Calculated properties

| Crystal | Space group | Theory | Result |
|---|---|---|---|
| Li2MgRhO4 | P2/m, no. 10 | r2SCAN | imaginary part of the dielectric constant due to interband transitions at 3 eV 2.2; imaginary part of the dielectric constant due to interband transitions at 5 eV 5.7 |
| Ta4MoFe3 | Pmmm, no. 47 | r2SCAN | Ta–Fe nearest-neighbor distance 2.63 Å; Ta–Mo nearest-neighbor distance 2.69 Å |